Simulation summary

Ga6AlInN8 [Pm] by GFN1-xTB (tight binding) => Ga3AlN4–Ga3InN4 mixing energy (Pmc21 endmembers as reference) 2.692 meV/atom